Simulation summary

Task: estimate the LAK on r2SCAN geometries result for an In atom (bonded to 6 O at 2.17 to 2.33 Å) in amorphous indium-zinc oxide (5:1 In:Zn) (quenched, defect-free, sample ID 6) (remark: such values missed their lab check, which had only other elements; a learned potential made the glass).
Answer: nuclear quadrupole interaction constant C_Q(¹¹⁵In) 178 MHz

Q: What does r2SCAN give for an In atom (with a share of the trapped electrons; neighbours O at 2.09, 2.15 and 2.32 Å; nearest metal In at 2.85 Å; 3.81 Å from the defect) at interstitial H (charge -1; as a hydroxyl; nearest metals In at 2.5 Å, In at 2.5 Å, In at 2.6 Å, In at 2.8 Å and In at 3.2 Å) in amorphous indium-gallium oxide (3:1 In:Ga) (remark: such values missed their lab check, which had only other elements; a learned potential made the glass; metals trap two of the electrons, and in HSE06 such forms are almost never as stable as charge +1; includes a lasting rearrangement of the glass)?
A: The nuclear quadrupole interaction constant C_Q(¹¹⁵In) is 346 MHz and the asymmetry ηQ of the quadrupole coupling tensor is 0.06.

Task: estimate the HSE06 on r2SCAN geometries result for an In atom (bonded to 4 O; 3.36 Å from the defect) at an O vacancy holding one H (charge +1; as H on metal; the missing O was bonded to 2 In and 2 Zn; nearest metals Zn at 1.7 Å, Zn at 1.8 Å, In at 2.5 Å, In at 2.7 Å and Zn at 3.6 Å) in amorphous mixed oxide of indium, gallium and zinc in the atomic proportions 3:1:1 (remark: such values missed their lab check, which had only other elements; a learned potential made the glass).
Answer: nuclear quadrupole interaction constant C_Q(¹¹⁵In) -144 MHz

Task: estimate the HSE06 on r2SCAN geometries result for an In atom (bonded to 5 O; to 6 O without the defect; 3.80 Å from the defect) at interstitial H (charge -1; as a hydroxyl; nearest metals Zn at 2.5 Å, In at 2.6 Å, In at 2.6 Å, Zn at 2.7 Å and In at 2.9 Å) in amorphous indium-zinc oxide (2:1 In:Zn) (remark: such values missed their lab check, which had only other elements; a learned potential made the glass; it may ionize in a larger cell; metals trap two of the electrons, and in HSE06 such forms are almost never as stable as charge +1; includes a lasting rearrangement of the glass).
Answer: nuclear quadrupole interaction constant C_Q(¹¹⁵In) 193 MHz

Q: What does r2SCAN give for an In atom (bonded to 5 O; 3.67 Å from the defect) at an O vacancy with one H 4.1 Å away (charge +1; as H on metal; the missing O was bonded to 2 Ga and 1 Zn; the metals nearest to the vacant site are Zn at 2.0 Å, Ga at 2.5 Å, Ga at 3.3 Å, In at 3.6 Å and In at 3.7 Å) in low-density a-InGaZnO4 model with ρ = 4.75 g·cm⁻³ (remark: such values missed their lab check, which had only other elements; a learned potential made the glass; includes a lasting rearrangement of the glass)?
A: The nuclear quadrupole interaction constant C_Q(¹¹⁵In) is 308 MHz and the asymmetry ηQ of the quadrupole coupling tensor is 0.39.

Q: What does LAK on r2SCAN geometries give for an In atom (bonded to 5 O; 2.61 Å from the defect) at interstitial H (charge -1; as a hydroxyl; nearest metals Ga at 2.5 Å, Ga at 2.6 Å, In at 2.6 Å, Ga at 2.8 Å and In at 2.8 Å) in amorphous indium-gallium oxide (1:2 In:Ga) (remark: such values missed their lab check, which had only other elements; a learned potential made the glass; metals trap two of the electrons, and in HSE06 such forms are almost never as stable as charge +1; includes a lasting rearrangement of the glass)?
A: The nuclear quadrupole interaction constant C_Q(¹¹⁵In) is 181 MHz.

Task: estimate the LAK on r2SCAN geometries result for an In atom (bonded to 6 O; 3.55 Å from the defect) at interstitial H (charge -1; as H on metal; nearest metals Ga at 1.6 Å, In at 2.9 Å, In at 3.1 Å, Zn at 3.2 Å and In at 3.3 Å) in amorphous mixed oxide of indium, gallium and zinc in the atomic proportions 10:1:1 (remark: such values missed their lab check, which had only other elements; a learned potential made the glass; the structure isn't a minimum in HSE06; usually not the lowest form at this charge).
Answer: nuclear quadrupole interaction constant C_Q(¹¹⁵In) -181 MHz

Q: What does LAK on r2SCAN geometries give for an In atom (bonded to 5 O; 3.76 Å from the defect) at interstitial H (charge -1; as H on metal; nearest metals Zn at 1.5 Å, Zn at 1.8 Å, Zn at 1.9 Å, Zn at 2.9 Å and Zn at 3.4 Å) in amorphous mixed oxide of indium, gallium and zinc in the atomic proportions 2:1:3 (remark: such values missed their lab check, which had only other elements; a learned potential made the glass; usually not the lowest form at this charge; includes a lasting rearrangement of the glass; the sign means little, as η is near 1)?
A: The nuclear quadrupole interaction constant C_Q(¹¹⁵In) is -295 MHz.

Q: What does LAK on r2SCAN geometries give for an In atom (bonded to 6 O at 2.13 to 2.27 Å) in In2O3 in the amorphous phase (quenched, defect-free, sample ID 5) (remark: such values missed their lab check, which had only other elements; a learned potential made the glass)?
A: The nuclear quadrupole interaction constant C_Q(¹¹⁵In) is 149 MHz.

Task: estimate the LAK on r2SCAN geometries result for an In atom (bonded to 5 O at 2.08 to 2.15 Å) in amorphous indium-gallium oxide (2:1 In:Ga) (quenched, defect-free, sample ID 8) (remark: such values missed their lab check, which had only other elements; a learned potential made the glass).
Answer: nuclear quadrupole interaction constant C_Q(¹¹⁵In) 221 MHz

Task: estimate the LAK on r2SCAN geometries result for an In atom (bonded to 5 O; 2.98 Å from the defect) at interstitial H (charge -1; as H on metal; nearest metals Zn at 1.6 Å, Zn at 1.7 Å, In at 3.0 Å, Zn at 3.0 Å and In at 3.1 Å) in amorphous indium-zinc oxide (1:3 In:Zn) (remark: such values missed their lab check, which had only other elements; a learned potential made the glass; the structure isn't a minimum in HSE06; usually not the lowest form at this charge).
Answer: nuclear quadrupole interaction constant C_Q(¹¹⁵In) 215 MHz

Q: What does r2SCAN with semicore states give for an In atom (bonded to 5 O at 2.07 to 2.21 Å) in amorphous mixed oxide of indium, gallium and zinc in the atomic proportions 4:1:1 (quenched, defect-free, sample ID 5) (remark: such values missed their lab check, which had only other elements; a learned potential made the glass)?
A: The nuclear quadrupole interaction constant C_Q(¹¹⁵In) is 265 MHz.

Task: estimate the r2SCAN result for an In atom (with a share of the trapped electrons; neighbours O at 2.16, 2.33, 2.41 and 2.51 Å; nearest metal In at 2.86 Å; 2.0 Å from the defect) at an O vacancy holding one H (charge -1; as H on metal; the missing O was bonded to 3 In and 1 Zn; nearest metals In at 2.0 Å, In at 2.0 Å, Zn at 2.3 Å, In at 2.5 Å and In at 3.7 Å) in amorphous mixed oxide of indium, gallium and zinc in the atomic proportions 5:1:3 (remark: such values missed their lab check, which had only other elements; a learned potential made the glass; it may ionize in a larger cell; metals trap two of the electrons, and in HSE06 such forms are almost never as stable as charge +1).
Answer: nuclear quadrupole interaction constant C_Q(¹¹⁵In) -320 MHz and asymmetry ηQ of the quadrupole coupling tensor 0.57

Q: What does LAK on r2SCAN geometries give for an In atom (bonded to 5 O; 2.96 Å from the defect) at an O vacancy holding two H (charge 0; as two H on metals; the missing O was bonded to 1 In and 2 Zn; nearest metals Zn at 1.9 Å, In at 2.1 Å, Zn at 2.1 Å, Zn at 2.8 Å and Zn at 3.0 Å) in amorphous mixed oxide of indium, gallium and zinc in the atomic proportions 5:1:6 (remark: such values missed their lab check, which had only other elements; a learned potential made the glass; includes a lasting rearrangement of the glass)?
A: The nuclear quadrupole interaction constant C_Q(¹¹⁵In) is -169 MHz.

Q: What does HSE06 on r2SCAN geometries give for an In atom (with a share of the trapped electrons; neighbours O at 2.12, 2.12, 2.13 and 2.16 Å; nearest metal Ga at 3.07 Å; 2.04 Å from the defect) at an O vacancy (charge 0; the missing O was bonded to 2 In and 2 Ga; nearest metals Ga at 1.6 Å, In at 2.0 Å, In at 2.2 Å, Ga at 2.2 Å and Zn at 3.5 Å) in amorphous In-Ga-Zn oxide (In:Ga:Zn = 2:3:1) (remark: such values missed their lab check, which had only other elements; a learned potential made the glass)?
A: The nuclear quadrupole interaction constant C_Q(¹¹⁵In) is -170 MHz and the asymmetry ηQ of the quadrupole coupling tensor is 0.61.

Task: estimate the r2SCAN result for an In atom (bonded to 5 O; to 6 O without the defect; 2.80 Å from the defect) at an O vacancy (charge +2; the missing O was bonded to 2 In, 1 Ga and 1 Zn; nearest metals Ga at 1.6 Å, Zn at 2.1 Å, In at 2.6 Å, In at 2.8 Å and Zn at 3.4 Å) in amorphous mixed oxide of indium, gallium and zinc in the atomic proportions 2:1:2 (remark: such values missed their lab check, which had only other elements; a learned potential made the glass; the sign means little, as η is near 1).
Answer: nuclear quadrupole interaction constant C_Q(¹¹⁵In) -258 MHz and asymmetry ηQ of the quadrupole coupling tensor 0.91

Task: estimate the LAK on r2SCAN geometries result for an In atom (with a share of the trapped electrons; neighbours O at 2.12, 2.23, 2.36 and 2.39 Å; nearest metal Zn at 2.63 Å; 1.79 Å from the defect) at an O vacancy with one H 4.1 Å away (charge -1; as H on metal; the missing O was bonded to 2 In and 2 Zn; the metals nearest to the vacant site are Zn at 1.6 Å, In at 1.8 Å, In at 2.5 Å, In at 3.1 Å and Zn at 3.3 Å) in amorphous indium-zinc oxide (1:1 In:Zn) (remark: such values missed their lab check, which had only other elements; a learned potential made the glass; metals trap two of the electrons, and in HSE06 such forms are almost never as stable as charge +1).
Answer: nuclear quadrupole interaction constant C_Q(¹¹⁵In) -329 MHz and asymmetry ηQ of the quadrupole coupling tensor 0.53

Q: What does r2SCAN give for an In atom (bonded to 6 O; 3.00 Å from the defect) at interstitial H (charge -1; as H on metal; nearest metals Zn at 1.8 Å, In at 1.9 Å, Ga at 2.6 Å, Ga at 3.0 Å and In at 3.0 Å) in amorphous mixed oxide of indium, gallium and zinc in the atomic proportions 3:2:1 (remark: such values missed their lab check, which had only other elements; a learned potential made the glass; usually not the lowest form at this charge)?
A: The nuclear quadrupole interaction constant C_Q(¹¹⁵In) is -138 MHz and the asymmetry ηQ of the quadrupole coupling tensor is 0.73.

Q: What does r2SCAN give for an In atom (bonded to 6 O; 3.61 Å from the defect) at an O vacancy (charge +2; the missing O was bonded to 1 Ga and 3 Zn; nearest metals Zn at 1.7 Å, Ga at 2.3 Å, Ga at 2.6 Å, Zn at 2.8 Å and Zn at 2.8 Å) in amorphous mixed oxide of indium, gallium and zinc in the atomic proportions 1:3:6 (remark: such values missed their lab check, which had only other elements; a learned potential made the glass; includes a lasting rearrangement of the glass)?
A: The nuclear quadrupole interaction constant C_Q(¹¹⁵In) is 234 MHz and the asymmetry ηQ of the quadrupole coupling tensor is 0.52.

Q: What does LAK on r2SCAN geometries give for an In atom (bonded to 5 O; to 4 O without the defect; 3.83 Å from the defect) at interstitial H (charge -1; as H on metal; nearest metals Ga at 1.5 Å, In at 2.5 Å, Ga at 2.8 Å, Ga at 2.9 Å and Ga at 3.2 Å) in amorphous indium-gallium oxide (1:5 In:Ga) (remark: such values missed their lab check, which had only other elements; a learned potential made the glass; usually not the lowest form at this charge)?
A: The nuclear quadrupole interaction constant C_Q(¹¹⁵In) is -187 MHz.

Task: estimate the LAK on r2SCAN geometries result for an In atom (bonded to 6 O; 3.74 Å from the defect) at interstitial H (charge -1; as H on metal; nearest metals Zn at 1.6 Å, In at 1.9 Å, Ga at 2.5 Å, Ga at 3.0 Å and Ga at 3.4 Å) in amorphous mixed oxide of indium, gallium and zinc in the atomic proportions 1:1:2 (remark: such values missed their lab check, which had only other elements; a learned potential made the glass; usually not the lowest form at this charge; includes a lasting rearrangement of the glass).
Answer: nuclear quadrupole interaction constant C_Q(¹¹⁵In) 135 MHz

Task: estimate the LAK on r2SCAN geometries result for an In atom (bonded to 5 O; 3.53 Å from the defect) at interstitial H (charge -1; as H on metal; nearest metals Ga at 1.5 Å, In at 2.0 Å, In at 2.8 Å, Ga at 3.1 Å and In at 3.5 Å) in amorphous indium-gallium oxide (1:1 In:Ga) (remark: such values missed their lab check, which had only other elements; a learned potential made the glass; usually not the lowest form at this charge).
Answer: nuclear quadrupole interaction constant C_Q(¹¹⁵In) 307 MHz